crystal & case & method & remark & total spin magnetisation in charge state -1 [Bohr magnetons] & shortest bond distance from the F atom, to a neighbouring Si, charge state -1 [Å] & q_IAO(F), charge state -1 [e] \\
\hline
(V_O + F) complex near the SiO2/4H-SiC interface, polar faces & 5.0 Å inside the amorphous SiO2 layer from interface 1, which it forms with the Si face ((0001)) of 4H-SiC & hybrid DFT (HSE06) & one site in one model & 0.00 & 1.643 & -0.56 \\